First-principles data

r2SCAN gives NbW2Mo (space group Pm) (at 2 GPa) a length of lattice vector a of 2.756 Å, a b of 4.501 Å, a lattice parameter c of 5.297 Å, a mass per unit volume of 14.27 g/cm³, an average nearest-neighbour interatomic distance of 2.751 Å and a shortest center-to-vertex distance in the Mo coordination polyhedron of 2.749 Å.
PBEsol gives ScIrAs (space group P$\bar{6}$2m) an enthalpy of formation of -1.01 eV/atom.
PBEsol predicts that forsterite (Mg$_{2}$SiO$_{4}$) has an electron effective mass of 0.41 m0.
PBE gives KAgBrI (space group R3m) a volume of 33.7 Å³ per atom.
SevenNet-0 (machine-learned potential) gives Ni$_{3}$Si$_{5}$Bi (space group P3m1) an elastic tensor component C$_{11}$ of 143.5 GPa, an elastic tensor component C$_{12}$ of 100.1 GPa, an elastic tensor component C$_{13}$ of 76.12 GPa, an elastic tensor component C$_{33}$ of 128.1 GPa and an elastic tensor component C$_{44}$ of 0.88 GPa.
PBE gives Sr2ZrO4 (space group Pbam) (+1% biaxial strain in the (010) plane) a longest Sr–neighbour distance in the first coordination sphere of 2.934 Å and a strain perpendicular to the (010) plane of -1.024 %.
PBE gives LuTl3 (space group Pm-3m) (on the lattice of LaTl3) (remark: doubtful) an electronic DOS in a window of about ±0.2 eV centered on the Fermi energy of 0.621 states/eV per atom.
PBEsol predicts that NbCo2 (space group Fd-3m) (+1% biaxial strain in the (111) plane, other dimensions held) has an electronic DOS in a window of about ±0.2 eV centered on the Fermi energy of 1.601 states/eV per atom, an energy difference ΔE with respect to the unstrained lattice of 4.308 meV atom⁻¹ and a mean in-plane stress (negative in compression) of 5.860 GPa.